Calculated properties

- [CoF(H₂O)₅]²⁺(aq), oct., spin mult. 1: ωB97M-V/SMD//B3LYP-D4 with no outer waters Wiberg bond order of the Co–F bond 0.47, WBI_min(Co–OH2) 0.30, max. WBI(Co–OH2) 0.36